SnGe (Amm2) by GGA-PBEsol => cell volume per atom 22.6 Å³ per atom
IrRh<sub>7</sub> (Fm-3m, cubic) by r²SCAN => Poisson's ratio (Hill) 0.252, longitudinal wave velocity of the polycrystalline aggregate 6.200 km s⁻¹, transverse elastic wave velocity in the polycrystal 3.569 km s⁻¹, θ<sub>D</sub> from elastic constants 492.3 K
Lu<sub>2</sub>O (P-3m1, trigonal) by SCAN+rVV10 => density of states N(E) averaged over approximately E<sub>F</sub> ± 0.2 eV 0.931 states/eV per atom, Fermi-surface average of v<sub>F</sub> 3.181 10⁵ m/s
Cs<sub>2</sub>SnCl<sub>2</sub>At<sub>2</sub> (I4/mmm, tetragonal) by mTASK => computed direct band gap 2.535 eV
MgZnBiSbN<sub>4</sub> (Pc, monoclinic) by r²SCAN => computed band gap 1.19 eV
Al<sub>2</sub>PAs (P-4m2, tetragonal), using the Ga<sub>2</sub>PAs cell parameters by r²SCAN (remark: without LO-TO splitting) => top zone-centre optical mode 453 cm⁻¹
Zr<sub>2</sub>Ti<sub>2</sub>S<sub>7</sub>Se (Cm, monoclinic) by MACE-MPA-0 (machine-learned potential) => lowest zone-centre optic mode frequency (negative when imaginary) 39.10 cm⁻¹
GaB<sub>2</sub>As<sub>3</sub> (Imm2, orthorhombic) by HSE => computed band gap 1.14 eV
AuPTe (Cm, monoclinic), +2.4% [010] uniaxial strain by MGGAC => density of states N(E) averaged over approximately E<sub>F</sub> ± 0.2 eV 0.244 states/eV per atom
MoCo2Al (Fm-3m), spins up-down-up-down by MS0 => net magnetic moment μ 0.00 Bohr magnetons per atom
TaCoRh6 (P4/mmm) by r²SCAN => cell volume per atom 13.9 Å³ per atom
FePt<sub>5</sub> (Cmmm, orthorhombic), antiferromagnetic order between adjacent (110) planes by GGA-PBEsol => net magnetic moment μ 0.00 Bohr magnetons per atom